First-principles data

In diffusion along the Σ3 (112)[1-10] symmetric tilt grain boundary in bcc Mo / RPBE (remark: the same calculation in r2SCAN missed its lab check) / ΔE_seg (reference: most stable solute site in bulk Mo, negative = segregation favored): -0.21 eV